Calculated properties

## orthorhombic Al4CoCuTi4 in No. 38
AM05 results
remark: doubtful: it includes the strain energy of another functional's geometry
enthalpy of mixing ΔH_mix from the I4mm end members Ti2CoAl2 and Ti2CuAl2: 12.96 meV per atom